DFT results

Formula  Symmetry  System  Method  Change in volume [%]
rhombohedral Al5NPAs3  No. 160  at 3 GPa  HSE06 hybrid DFT  -3.103
tetragonal Ni12AlP3  No. 123  at 3 GPa  r2SCAN meta-GGA  -1.310